DFT results

1. ZnNb4Ti4 (I4/mmm, No. 139), (100) face, 14.0 Å film: HSE06 (remark: doubtful: it includes the strain energy of another functional's geometry) E_surf 2.1 J/m2
2. CrScMgS4 (Imma, No. 74), scandium-site hafnium, 1 in 4: r2SCAN a 7.387 Å, b-axis length 7.430 Å, c-axis length 10.38 Å, average nearest-neighbor distance at the 6-coordinate dopant site 2.542 Å, lattice volume change on a per-atom basis 0.567 %
3. orthorhombic cadmium orthostannate, tin-site calcium, 1 in 4: LDA (remark: doubtful: it includes the strain energy of another functional's geometry) substitutional energy 1.4 eV
4. MgLaCu2, (10-10) film, about 8 Å thick: HSE06 work function φ 3.0 eV
5. IrLaCa2 (Pnma, No. 62), (110) face, 8.9 Å film: PBEsol calculated electronic band gap 0.0 eV
6. Cu2NiZnTe4 (I-42m), Ag substituting for Cu, 1 in 8: r2SCAN a 5.895 Å, c-axis length 11.79 Å, average nearest-neighbor distance at the 4-coordinate dopant site 2.725 Å, lattice volume change on a per-atom basis 1.385 %
7. Cu3Ba2O5 (Cmmm, No. 65): HSE06 DOS within ~0.2 eV of EF 0.262 states/eV per atom
8. NbTaCN (P3m1, No. 156): PBEsol volume 11 Å³ per atom
9. WTa (P-1, No. 2), neutral tungsten monovacancy (site 4 of 4), 32-atom cell, W-rich: HSE06 (remark: doubtful: it includes the strain energy of another functional's geometry) formation energy 5.0 eV
10. CrTi2Zr2N5 (I4mm, No. 107), (110) face, 4.4 Å film: PBEsol+DMFT (remark: not the ground state) largest screened d-shell local moment in the paramagnetic phase 3.617 μ_B, instantaneous d-shell moment (maximum over sites) 3.781 μ_B
11. InPdBa (C2/m, No. 12), (001) face, 5.7 Å film: HISS (remark: doubtful: it includes the strain energy of another functional's geometry) E_surf 0.4 J/m2
12. Mo3Cr (P4/mmm), (110) surface, 8.7 Å film: HSE06 work function φ 4.7 eV
13. Cd4Se3Te (Pm), neutral Te-on-Cd antisite (site 3 of 4), 32-atom cell: r²SCAN+rVV10 net spin magnetization integrated over the cell 2 μ_B, maximum local spin moment 0.615 μ_B
14. HgBeS2 (Pmn21, No. 31), (010) face, 22.9 Å film: TM (remark: doubtful: it includes the strain energy of another functional's geometry) E_surf 0.3 J/m2
15. ordered MgSe0.8Te0.2 (I-4m2, No. 119): PBEsol ΔHf -1.1 eV per atom
16. Pt3NiAl5 (P3m1): HSE06 DOS within ~0.2 eV of EF 0.364 states/eV per atom
17. AlNiPdTi (F-43m, No. 216), (110) face, 10.6 Å film: EAM (force field) E_surf 1.3 J/m2
18. Na2IrF6 (disodium hexafluoroiridate) (P-31m, No. 162), neutral sodium monovacancy, 27-atom cell, from the pure elements: SevenNet-0 (machine-learned potential) formation energy 3.9 eV
19. wolframite-type gallium orthotantalate: MACE-MPA-0 (machine-learned potential) bulk modulus K 185 GPa
20. TaS2 (tantalum(IV) sulfide) (R-3m, No. 166), sulfur-site germanium (site 1 of 2), 25% Ge: HISS DOS within ~0.4 eV of EF 0.356 states/eV per atom
21. CsCOF3 (caesium trifluoromethoxide) (P21/c, No. 14), neutral fluorine monovacancy (2-fold site), 24-atom cell: BLYP net spin magnetization integrated over the cell 1.001 μ_B, maximum local spin moment 0.317 μ_B
22. RuMg3O6 (R-3, No. 148), ruthenium-site iron (site 2 of 2), 1 in 4: HSE06 (remark: doubtful: it includes the strain energy of another functional's geometry) substitutional energy 0.1 eV
23. Sn3Rh4Sb (Pm, No. 6), neutral boron interstitial, 32-atom cell: HSE06 DOS within ~0.4 eV of EF 0.240 states/eV per atom
24. FeInB2O6 (R-3, No. 148), indium-site lead, 1 in 4: MN15-L (remark: not the ground state; doubtful: the run may have ended in a false, metastable or unconverged electronic or spin state) net spin magnetization integrated over the cell 5 μ_B, maximum local spin moment 1.420 μ_B
25. Cu4Au4Ge (I4/mmm, No. 139), (001) face, 3.8 Å film: rev-vdW-DF2 work function φ 5.1 eV
26. Ti2ZnN (P63/mmc), Hg substituting for Zn, 25% Hg: r2SCAN a 3.026 Å, c-axis length 13.42 Å, average nearest-neighbor distance at the 12-coordinate dopant site 2.987 Å, lattice volume change on a per-atom basis 2.219 %
27. A15 SnMo3: LDA DOS within ~0.4 eV of EF 0.591 states/eV per atom
28. SnSi4CGe4 (I-4m2, No. 119), neutral silicon monovacancy (next to 4 Ge), 50-atom cell: vdW-DF2 DOS within ~0.4 eV of EF 0.147 states/eV per atom
29. CuAg2PS4 (I-4, No. 82), (100) face, 13.8 Å film: HSE06 electron affinity (EA) 3.8 eV
30. Al5InP3Sb3 (P3m1, No. 156), indium-site cadmium, 1 in 4: HSE06 calculated ε(lowest unoccupied) − ε(highest occupied) 0.000 eV
31. scheelite LuLF, (001) face, 10.5 Å film: r²SCAN+SOC VBM depth below vacuum 8.3 eV
32. fluorite calcium difluoride, (311) face, 21.2 Å film: r²SCAN+D4 electron affinity (EA) 1.1 eV